DFT results

Q: What does DFT (PBEsol) give for AuBiSr [P-6m2]?
A: The lowest Γ-point phonon frequency excluding acoustic modes (imaginary reported as negative) is -31.82 cm⁻¹.

Q: What does hybrid DFT (HSE06) give for AlAsGa6Sb6 [Imm2]?
A: The formation energy from the elements is -0.28 eV atom⁻¹.

Task: estimate the hybrid DFT (HSE06) result for Cd4MgSe2Te3 [R3m] (under 6 GPa pressure).
Answer: calculated smallest valence-to-conduction band gap at the same k-point 1.389 eV

Q: What does hybrid DFT (HSE06) give for AlCu3 [R-3m]?
A: The volume per atom is 12.8 A^3/atom.

Q: What does DFT (r2SCAN) give for Nb3Ru [Immm]?
A: The volume per atom is 16.8 A^3/atom.

Q: What does HISS give for AlCu2Ti [F-43m]?
A: The D(E) averaged from about 0.2 eV below to about 0.2 eV above EF is 0.423 states/eV per atom and the mean Fermi speed is 4.832 10⁵ m/s.

Q: What does DFT (PBEsol) give for Al2GeMgN4 [I-42m]?
A: The bulk modulus B is 181 GPa.

Task: estimate the HISS result for Cd2MnTe3 [P6_3mc] (remark: not the ground state).
Answer: electron effective mass 0.12 m₀

Task: estimate the r²SCAN+rVV10 result for BaBr2Cl2In2 [C2/m].
Answer: vt (polycrystal) 1.086 km/s and Debye temperature ΘD from the average sound velocity 110.3 K

Task: estimate the DFT (PBEsol) result for Ge2Si5Sn [Pmm2] (biaxially strained by -1.2% in the (100) plane).
Answer: E_strain 3.580 meV atom⁻¹ and half-trace of the in-plane stress tensor (compression negative) -2.010 GPa

Task: estimate the evGW0@r²SCAN result for BGa2InP4 [R3m].
Answer: calculated bandgap 0.95 eV

Q: What does hybrid DFT (HSE06) give for K5LiO2Po [P4/mmm]?
A: The calculated smallest valence-to-conduction band gap at the same k-point is 1.996 eV.